r2SCAN+rVV10 gives Sc₂GeTe in R-3m a net magnetic moment of 0.00 μB per atom.
DFT-r2SCAN gives LiSr2NF2 in Immm a net magnetic moment of 0.00 μB per atom.
DFT-r2SCAN gives Zr₂GeO₆ in C2 a net magnetic moment of 0.00 μB per atom.
DFT-r2SCAN predicts that β-erbium dihydride (remark: 4f moments left out) has a net magnetic moment of 0.00 μB per atom.
DFT-HSE06 predicts that Ga₂Al(AsO₄)₃ in C2 has a net magnetic moment of 0.00 μB per atom.
r2SCAN+rVV10 gives actinium oxyiodide (AcOI) in P4/nmm a net magnetic moment of 0.00 μB per atom.
DFT-r2SCAN predicts that ScMgZr₂ in P3m1 has a net magnetic moment of 0.00 μB per atom.
DFT-r2SCAN gives barium tantalum oxynitride (BaTaO₂N) in Cc a net magnetic moment of 0.00 μB per atom.
DFT-r2SCAN gives Sn₂SbSF₅ in Pm a net magnetic moment of 0.00 μB per atom.
DFT-r2SCAN gives ThPd2 in I4/mmm a net magnetic moment of 0.00 μB per atom.
r2SCAN+rVV10 predicts that Ca3GeS4 in R3m has a net magnetic moment of 0.00 μB per atom.
DFT-r2SCAN gives IrBe₂Zn in Fm-3m a net magnetic moment of 0.00 μB per atom.
r2SCAN+rVV10 predicts that BiGa₂Se₄ in P4/nnc has a net magnetic moment of 0.00 μB per atom.
r2SCAN+rVV10 gives RuSb₂Te in P2₁/c a net magnetic moment of 0.00 μB per atom.
r2SCAN+rVV10 gives SnSbTe₂Cl in R3m a net magnetic moment of 0.00 μB per atom.
r2SCAN+rVV10 gives CsScSe₂ in R-3m a net magnetic moment of 0.00 μB per atom.
DFT-PBEsol predicts that Sc₃ZrSb₂ in I4/mmm has a net magnetic moment of 0.00 μB per atom.
DFT-PBEsol gives LaThP₂ in R-3m a net magnetic moment of 0.00 μB per atom.
DFT-r2SCAN gives BaCdTe₂ in P6₃mc a net magnetic moment of 0.00 μB per atom.
r2SCAN+rVV10 predicts that KTlO in F-43m has a net magnetic moment of 0.00 μB per atom.
DFT-PBEsol gives Pt₂InAs in P-6m2 a net magnetic moment of 0.00 μB per atom.
rev-vdW-DF2 gives SrZnN in P4/nmm a net magnetic moment of 0.00 μB per atom.
r2SCAN+D4 gives gallium selenide (GaSe) in P-3m1 a net magnetic moment of 0.00 μB per atom.
DFT-PBEsol predicts that RuPd₂ in Immm (remark: the magnetic order is undecided) has a net magnetic moment of 0.00 μB per atom.
r2SCAN+rVV10 predicts that Cd₅Zr₂Se₄Cl₁₀ in P2 has a net magnetic moment of 0.00 μB per atom.
DFT-PBEsol predicts that LiZr₃P₄ in Cmmm has a net magnetic moment of 0.00 μB per atom.
DFT-r2SCAN predicts that Nb₃ReRu₂ in P-3m1 has a net magnetic moment of 0.00 μB per atom.
DFT-PBEsol predicts that Ra₂IrH₄ in I4/mmm has a net magnetic moment of 0.00 μB per atom.
rev-vdW-DF2 predicts that Cs4SnSbF3 in P3m1 has a net magnetic moment of 0.00 μB per atom.
r2SCAN+rVV10 predicts that KMn4SbSe3 in I4mm has a net magnetic moment of 0.00 μB per atom.
rev-vdW-DF2 gives TaI₂F₇ in C2/c a net magnetic moment of 0.00 μB per atom.
DFT-r2SCAN gives K2SiAs2 in Ibam a net magnetic moment of 0.00 μB per atom.